Computed values

formula	space group	method	work function [eV]
Ta<sub>2</sub>Ge(210) surface	Pnma	DFT-r2SCAN	4.46
Mg<sub>8</sub>Au<sub>6</sub>Al(10-10) surface	R-3	DFT-r2SCAN	4.00